DFT results

compound; space group; functional; remark; result
TiNiBi; No. 51; r2SCAN+rVV10; -; "ε2 at 0.5 eV excluding the intraband (Drude) term 62; ε2 at 0.75 eV excluding the intraband (Drude) term 33; ε2 at 1 eV excluding the intraband (Drude) term 22; ε2 at 1.25 eV excluding the intraband (Drude) term 19; ε2 at 1.5 eV excluding the intraband (Drude) term 20; ε2 at 2 eV excluding the intraband (Drude) term 19"
Rb2PrNpO6; No. 225; DFT (r2SCAN); 4f levels left out; "distance to the convex hull 20 meV per atom; crystallographic density Dx 6.25 g cm⁻³"
AgMnOTe; P4/nmm; DFT (r2SCAN); -; "Ag 4d orbital occupancy per atom 9.8; band center ε_4d − EF of occupied Ag states -4.30 eV; Mn 3d orbital occupancy per atom 5.1; band center ε_3d − EF of occupied Mn states -3.41 eV; O 2p orbital occupancy per atom 5.2; band center ε_2p − EF of occupied O states -5.12 eV"
Ti4ZnBi; Cmmm; DFT (r2SCAN); -; "absolute value of eQV_zz/h at the bismuth nucleus 49.7 MHz; highest Bi NQR frequency 7.75 MHz"
Cs3PuO4(OH)2·H2O; P21/c; r2SCAN+U; -; enthalpy of formation -1.8 eV/atom
Y7S8; No. 225; DFT (r2SCAN); -; "volume-normalised absorption cross-section of a small spherical particle in water over 400–700 nm 40 μm²/μm³; volume-normalised absorption cross-section of a small spherical particle in water over 700–1350 nm 12 μm²/μm³"
TlMnAuS2; Cmme; DFT (r2SCAN); -; "electron density-of-states effective mass 0.52 m_e; effective density of states for electrons at room temperature 9.5e+18 per cm³; splitting between the lowest CB and the next like-spin CB 0.22 eV; hole mass 0.91 m_e; hole DOS effective mass 2.0 m_e; valence band effective density of states Nv at room temperature 7.1e+19 per cm³"
Zr4FeAu; P4/mcc; DFT (r2SCAN); -; "elastic tensor component C11 149 GPa; elastic tensor component C12 124 GPa; elastic tensor component C13 75.9 GPa; elastic tensor component C33 149 GPa; elastic tensor component C44 35.1 GPa; elastic tensor component C66 30.9 GPa"